{"formula": "LaHf2Ir2", "sg": "I4/mmm", "case": "(100) surface, 8.9 Å film", "xc": "LDA", "remark": "doubtful: it includes the strain energy of another functional's geometry", "γ_surf [J m⁻²]": 1.8}
{"formula": "CsCuF3(101) surface", "sg": "P4/mbm, No. 127", "case": "slab thickness = 10.0 Å", "xc": "r2SCAN", "maximum site-projected spin moment [μ_B]": 0.770}
{"formula": "V2W7(10-10) surface", "sg": "P-3m1, No. 164", "case": "slab thickness = 11.4 Å", "xc": "PBEsol", "γ_surf [J m⁻²]": 3.8}
{"formula": "TaGaOCl4", "sg": "C2", "case": "sheet, 2 layers", "xc": "HISS+SOC", "ionization energy [eV]": 7.9}
{"formula": "ordered Cd0.25Zn0.75O", "sg": "P2_1, No. 4", "case": "substitutional As impurity at the O site (site 1 of 4), 1 out of 16", "xc": "MS-PBEl", "net spin magnetic moment per cell [μ_B]": 1, "maximum site-projected spin moment [μ_B]": 0.250}
{"formula": "CoNi3Al4", "sg": "Pmmm, No. 47", "case": "substitutional Ag impurity at the Ni site (site 1 of 2), 16.7% Ag substitution", "xc": "LDA", "density of states within about 0.4 eV of the Fermi energy [states/eV per atom]": 0.477, "net spin magnetic moment per cell [μ_B]": 0.002, "maximum site-projected spin moment [μ_B]": 0.001}
{"formula": "MgScPdNi", "sg": "F-43m, No. 216", "case": "neutral vacant Ni site, 32-atom host supercell, chemical potentials taken from the elemental phases", "xc": "r2SCAN", "formation energy E_f [eV]": 0.6}
{"formula": "Ni2AgAl3(110) surface", "sg": "P4/mmm, No. 123", "case": "slab thickness = 8.1 Å", "xc": "r2SCAN+rVV10", "density of states within about 0.2 eV of the Fermi energy [states/eV per atom]": 0.447}
{"formula": "RbLiPbCl6", "sg": "P312, No. 149", "xc": "DD-RSH-CAM", "remark": "doubtful", "theoretical largest energy gap near the Fermi level [eV]": 4.635}
{"formula": "BaYNO(110) surface", "sg": "Pca2_1, No. 29", "case": "slab thickness = 10.9 Å", "xc": "HSE06", "γ_surf [J m⁻²]": 0.7}
{"formula": "Y3SbO7", "sg": "Cmcm, No. 63", "case": "substitutional Hf impurity at the Y site (8-fold site), 1 out of 12", "xc": "r2SCAN+rVV10", "ΔE_sub [eV]": 2.6}
{"formula": "ordered ZrSe0.75Te1.25", "sg": "Pm, No. 6", "case": "2D slab, 1-layer", "xc": "LDA", "remark": "doubtful: it includes the strain energy of another functional's geometry", "ΔEf [eV atom⁻¹]": -1.0}
{"formula": "Ba2TiS3Se(010) surface", "sg": "Immm, No. 71", "case": "slab thickness = 7.3 Å", "xc": "HISS", "electron affinity (EA) [eV]": 3.9}
{"formula": "ordered K0.5Na0.5CuTe(11-20) surface", "sg": "P-3m1, No. 164", "case": "slab thickness = 8.8 Å", "xc": "HSE06", "theoretical bandgap energy [eV]": 2.4}
{"formula": "ordered Rb0.5Li0.5Br(100) surface", "sg": "Immm, No. 71", "case": "slab thickness = 6.4 Å", "xc": "r2SCAN", "ionization energy [eV]": 6.0}
{"formula": "VWCr2(110) surface", "sg": "Fm-3m, No. 225", "case": "slab thickness = 8.3 Å", "xc": "PBEsol", "γ_surf [J m⁻²]": 3.4}